HSE06 gives a pair made of interstitial H and a Si vacancy in α-quartz SiO2 [P3221, trigonal] (total magnetic moment 1 μB for q = 0 and 0 μB for q = -1, metastable configuration at q = -1) an ε(0/-1) − Ev of 4.08 eV and an Ec − ε(0/-1) of 3.74 eV.
DD-r²SCAN gives Ti on Hf's site next to a vacancy of O in monoclinic HfO2 [P21/c] (on the O site with 4 Hf neighbours at a mean 2.20 Å, net spin 1 μB at charge -1 and 2 μB at charge -2) an ε(-1/-2) − Ev of 5.57 eV and an Ec − ε(-1/-2) of 1.01 eV.
HSE06 predicts that a pair made of interstitial H and an As vacancy in zinc-blende GaAs [F-43m, cubic] (total magnetic moment 0 μB for q = +2 and 1 μB for q = +1, metastable configuration at q = +1) (remark: one charge is never the lowest (negative U)) has an ε(+2/+1) − Ev of 0.80 eV and an Ec − ε(+2/+1) of 0.55 eV.
DD-r²SCAN gives a pair made of a N vacancy and a C substitutional on Si in β-Si3N4 (at the N site with 3 Si neighbors (average distance 1.74 Å), spin moment 0 μB in the -1 charge state and 1 μB in the -2 charge state, with the -1 charge state in a metastable structure) an ε(-1/-2) − Ev of 4.27 eV and an Ec − ε(-1/-2) of 2.68 eV.
r2SCAN gives a pair made of a Zn substitutional on Ga and a S substitutional on O in monoclinic Ga2O3 (most stable geometry for each charge state) (remark: its two charges lie on unlike sites or axes; not checked against measurements) an ε(+1/-1) − Ev of 1.06 eV, a pressure dependence of the (+1/-1) level above EV, d(ET − EV)/dP of 4 meV/GPa and a d[EC − ε(+1/-1)]/dP of 41 meV/GPa.
HISS predicts that a Ni substitutional on Ti in rutile TiO2 [P42/mnm, tetragonal] (total magnetization (μB): 0 for q = 0, 1 for q = -1) (remark: the same atoms are lower as another defect; the spin is unsure; depends on the cell's size; the host itself traps this carrier about as well; this method missed its lab check) has an ε(0/-1) − Ev of 0.59 eV and an Ec − ε(0/-1) of 3.56 eV.
HISS predicts that an Ag substitutional on Zr in monoclinic ZrO2 [P21/c, monoclinic] (total magnetization (μB): 1 for q = -2, 0 for q = -3) (remark: this method missed its lab check) has an ε(-2/-3) − Ev of 3.33 eV and an Ec − ε(-2/-3) of 2.80 eV.
HISS predicts that a Nb substitutional on In in cubic InP [F-43m, cubic] (total magnetization (μB): 0 for q = +2, 1 for q = +1) (remark: this method missed its lab check) has an ε(+2/+1) − Ev of 0.20 eV and an Ec − ε(+2/+1) of 1.53 eV.
HSE06 gives a pair made of a Mg vacancy and an Al substitutional on Mg in periclase (MgO) (most stable geometry for each charge state) (remark: not checked against measurements) an ε(+1/0) − Ev of 0.44 eV, a pressure dependence of the (+1/0) level above EV, d(ET − EV)/dP of -4 meV/GPa and a d[EC − ε(+1/0)]/dP of 69 meV/GPa.
DD-RSH-CAM gives interstitial Mn in B4C [Cm] (remark: a lower state may be missing; less sure for a partly filled d or f shell; this method missed its lab check) an ε(+2/+1) − Ev of 1.90 eV, an Ec − ε(+2/+1) of 2.12 eV, an ε(+1/0) − Ev of 2.57 eV, an Ec − ε(+1/0) of 1.44 eV, an ε(0/-1) − Ev of 3.21 eV and an Ec − ε(0/-1) of 0.80 eV.
r2SCAN gives Ir on Al's site in wurtzite AlN [P63mc] (net spin 2 μB at charge -2 and 1 μB at charge -3, in a metastable form at charge -3) (remark: this method missed its lab check) an ε(-2/-3) − Ev of 4.55 eV and an Ec − ε(-2/-3) of 0.36 eV.
DD-RSH-CAM gives Ir on Li's site in ferroelectric LiNbO3 [R3c] (remark: spin-orbit coupling matters here, and is left out; less sure for a partly filled d or f shell; an unsure finite-size correction; the carriers may be the host's own; a charge may not be stable) an ε(+6/+5) − Ev of 0.89 eV and an Ec − ε(+6/+5) of 5.31 eV.
DD-RSH-CAM predicts that a Mn substitutional on Ga in cubic ordered Ga0.25Al0.75P [P-43m, cubic] (ordered alloy) (remark: less sure for a partly filled d or f shell; a charge may not be stable; this method missed its lab check) has an ε(+1/0) − Ev of 0.21 eV, an Ec − ε(+1/0) of 2.25 eV, an ε(0/-1) − Ev of 0.42 eV and an Ec − ε(0/-1) of 2.04 eV.
r²SCAN with HSE06 band edges predicts that a Pb substitutional on Sc in bixbyite Sc2O3 (lattice site of multiplicity 8 and Wyckoff letter a, bonded to 6 O, bond lengths averaging 2.12 Å) (remark: spin-orbit coupling matters here, and is left out; the host's gap may be too narrow; this method missed its lab check) has an ε(+1/-1) − Ev of 2.85 eV and an Ec − ε(+1/-1) of 2.84 eV.
HSE06 predicts that a Bi substitutional on Ca in fluorite CaF2 (remark: spin-orbit coupling matters here, and is left out; the carriers may be the host's own; a charge may not be stable; the host's gap may be too narrow) has an ε(+3/+2) − Ev of 0.74 eV, an Ec − ε(+3/+2) of 8.70 eV, an ε(+2/+1) − Ev of 1.19 eV and an Ec − ε(+2/+1) of 8.26 eV.
HISS predicts that interstitial N in cubic C [Fd-3m, cubic] (total magnetization (μB): 1 for q = 0, 0 for q = -1) (remark: this method missed its lab check) has an ε(0/-1) − Ev of 4.59 eV and an Ec − ε(0/-1) of 1.43 eV.
HSE06 gives Ir on Ga's site in zinc-blende GaP [F-43m] (in its lowest form at each charge) (remark: the spin is unsure; not checked against measurements) an ε(0/-1) − Ev of 1.12 eV, a pressure dependence of the (0/-1) level above EV, d(ET − EV)/dP of 14 meV/GPa and a d[EC − ε(0/-1)]/dP of -34 meV/GPa.
r²SCAN with HSE06 band edges + a hydrogenic model with r²SCAN's band mass predicts that interstitial Li in normal spinel MgAl2O4 (remark: a lower state may be missing; the host's gap may be too narrow) has an ε(+1/0) − Ev of 7.10 eV and an Ec − ε(+1/0) of 0.08 eV.
PBEsol on r²SCAN geometries predicts that an extra W atom in fluorosilicate glass (SiOF) with 7% F (mean over cells' lowest sites) (remark: not checked against measurements; the glass is a bond-switching model; this method may prefer other sites) has an ε(+1/0) − Ev of 2.71 eV.
HSE06 gives a pair made of a La substitutional on Zr and a La substitutional on Hf in ordered Hf0.5Zr0.5O2 [Pc, monoclinic] (alloy with ordered site occupancies, energetically preferred defect structure taken separately for each charge) (remark: the pair may not be bound; its two charges lie on unlike sites or axes; not checked against measurements) an ε(0/-2) − Ev of 1.17 eV, a pressure dependence of the (0/-2) level above EV, d(ET − EV)/dP of 0 meV/GPa and a d[EC − ε(0/-2)]/dP of 11 meV/GPa.
G0W0@r²SCAN + r²SCAN relaxation energies gives Ge on Al's site in luzonite Ga3AlAs4 [P-43m] (an ordered alloy) (remark: not converged with the cell's size; not checked against measurements) an ε(+1/0) − Ev of 1.80 eV.
r2SCAN gives a Pt substitutional on Si in 3C-SiC (total magnetization (μB): 1 for q = +1, 2 for q = 0) (remark: the spin is unsure; this method missed its lab check) an ε(+1/0) − Ev of 0.92 eV and an Ec − ε(+1/0) of 0.80 eV.
DD-r²SCAN predicts that a Te substitutional on O in bixbyite In2O3 [Ia-3, cubic] (total magnetization (μB): 1 for q = +5, 0 for q = +4) (remark: one charge is never the lowest (negative U); it has rearranged away from the named sites; an unsure charge correction) has an ε(+5/+4) − Ev of 0.98 eV and an Ec − ε(+5/+4) of 2.53 eV.
DD-PBE0 on r²SCAN geometries gives an extra W atom in amorphous Ta3N5 (mean over cells' lowest sites) (remark: not checked against measurements; a learned potential made the glass; charge or spin leaves the guest in some cells; an electronic state is unsure) an ε(+4/+2) − Ev of 1.50 eV.